Simulation summary

NiPtF6 (nickel platinum fluoride) (R-3, No. 148), (0001) surface, terminated by half a layer of Ni over 3 F, from the bulk band edges
functional: r2SCAN+U
ionization potential (IP): 10.02 eV

Sr2ZnRuO6 (strontium zinc ruthenium oxide) (C2/m, No. 12), (20-1) surface, terminated by half a layer of Zn over SrO2
functional: DFT (r2SCAN)
γ_surf: 1.03 J/m2

zinc-blende indium phosphide, Sb_i migration, 1+ charge state
functional: DFT (r2SCAN)
migration barrier for 3D diffusion: 1.04 eV

MgTi5O10 (P21/m), (001) surface, ending in 2 O over O
functional: DFT (r2SCAN)
electron work function: 3.47 eV

Mg2InSbN4 (Pmn2_1, No. 31), magnesium vacancy defect (v_Mg), in equilibrium with the host's decomposition products
functional: r2SCAN with HSE06 band edges
remark: further charges may be stable
formation energy in the -2 charge state with the Fermi level at the valence band maximum: 8.82 eV

VSe4 (vanadium selenide) (C2/c, No. 15), (11-1) surface, terminated by 2 Se over Se
functional: r2SCAN+rVV10
outward relaxation of surface Se atoms relative to the slab center: 0.00 Å

β-calcium tetraborate (010), terminated by 2 O over CaB2
functional: DFT (r2SCAN)
γ_surf: 0.93 J/m2

La3NbO7 (lanthanum niobium oxide) (C222_1, No. 20), (001) surface, terminated by La2O3 over O, from the bulk band edges
functional: hybrid DFT (HSE06)
ionization potential (IP): 4.78 eV

Sr3Ga2O6 (strontium gallium oxide) (I4/mmm, No. 139), gallium antisite on the strontium site (Ga_Sr), Wyckoff site 2a, (x, y, z) = (0, 0, 0), atomic chemical potentials minimizing the defect formation energy
functional: r2SCAN with HSE06 band edges
formation energy in the +1 charge state with the Fermi level at the valence band maximum: -0.41 eV
formation energy in the 0 charge state with the Fermi level at the valence band maximum: 2.42 eV

Sc2Mn3Ru intermetallic (C2/m, No. 12), (110) surface, terminated by half a layer of Mn over Sc
functional: DFT (r2SCAN)
outward relaxation of surface Mn atoms relative to the slab center: 0.03 Å

beta-dipotassium carbonate, copper interstitial defect (Cu_i)
functional: r2SCAN with HSE06 band edges
zero-phonon transition energy for hole capture by the q = -1 defect: 3.55 eV
lattice reorganization energy λ (h⁺ capture, initial q = -1): 1.28 eV
mean phonon energy of the q → q + 1 hole-capture transition with q = -1: 38 meV
lower-bound estimate of the Huang–Rhys parameter S for hole trapping in charge state -1: 33.7
classical activation energy for non-radiative capture of a hole by the defect with charge -1: 1.01 eV
PL peak position for radiative hole capture by the -1 charge state: 2.27 eV

Rb2CdCl4 (I4/mmm), Cd on Rb's site, in the growth that favours it most
functional: r2SCAN+rVV10 with HSE06 band edges
formation energy with the Fermi level at midgap: 0.30 eV

HfAg (P4/nmm), (100) surface, ending in half a plane of HfAg over HfAg
functional: DFT (r2SCAN)
azimuthally averaged tensile surface stress: 2.3 N/m

CdIn4P4Se (01-120) (R3m, No. 160), terminated by CdIn4P4Se over CdIn4P4Se, from the bulk band edges
functional: r2SCAN+rVV10
EA: 4.50 eV

α-quartz silica, carbon–sulfur defect pair (C_O–S_O)
functional: PBE0
remark: the host may rearrange around C_O–S_O(+2)
E_b for C_O^+2 + S_O^0 -> (C_O–S_O)^+2 (energy released on pairing): 2.11 eV

C15b CaMgNi4 (111), terminated by half a layer of Ni over Ca
functional: DFT (r2SCAN)
electron work function: 2.70 eV

NiIr2F9 (nickel iridium fluoride) (P321, No. 150)
functional: DFT (r2SCAN)
volume per atom: 12.8 Å³/atom

Sr2Rh4GaSb3 (strontium rhodium gallium antimonide) (P-4m2, No. 115), (001) surface, terminated by half a layer of Sr over Rh
functional: DFT (r2SCAN)
electron work function: 2.58 eV

rock-salt rubidium bromide, neutral bromine vacancy defect (v_Br), neutral charge state, unpaired electrons: 1
functional: RPA+ on r2SCAN's orbitals
remark: this method missed its lab check
E_form vs. ½ Br2(g): 4.55 eV

Ba5Nb2O9(O2) (C2/c, No. 15), (11-1) surface, terminated by O over Ba3O4
functional: DFT (r2SCAN)
azimuthally averaged tensile surface stress: 0.7 N/m

LiNbAs2O7 (P1, No. 1), hydrogen interstitial defect (H_i), growth conditions giving the lowest defect formation energy
functional: r2SCAN with HSE06 band edges
formation energy in the +1 charge state with the Fermi level at the valence band maximum: -1.84 eV
formation energy in the -1 charge state with the Fermi level at the valence band maximum: 3.78 eV

C22H34Co2N2O20 (10-1) (P-1, No. 2), terminated by CoO2 over H, from the bulk band edges
functional: hybrid DFT (HSE06)
EA: 2.95 eV

MgCdZn2Te4 (I-42m), (001) surface, ending in half a plane of Zn over 2 Te
functional: r2SCAN+rVV10
azimuthally averaged tensile surface stress: -0.1 N/m

monoclinic zirconium dioxide, carbon–fluorine defect pair (C_O–F_O)
functional: PBE0
(+5/-1) transition level above the valence band: 3.15 eV